{"compound": "amorphous InGaZnO4 with a low mass density of 4.75 g cm⁻³", "system": "Zn atom (bonded to 4 O at 1.91 to 2.02 Å), quenched structure 2, no defects", "method": "HSE06 on r2SCAN geometries", "remark": "such values missed their lab check; a learned potential made the glass", "C_Q(⁶⁷Zn) [MHz]": -22.1}